Calculated properties

When GaBAsSb in Pmm2 is calculated with DFT-LDA, the formation energy from the elements is 0.2 eV atom⁻¹. We ran PBEsol+D3 on SnSSe in Cm (Cm ordering, 50% unlike pairs) (remark: doubtful: it includes the strain energy of another functional's geometry) and found that its formation energy from the elements is -0.4 eV atom⁻¹. When ordered Si1.5Ge0.5C in P3m1 is calculated with TPSS (remark: doubtful: it includes the strain energy of another functional's geometry), the formation energy from the elements is 0.1 eV atom⁻¹. We ran DFT (PBEsol) on Pd5NiGe3 in Amm2 and found that its formation energy from the elements is -0.5 eV atom⁻¹.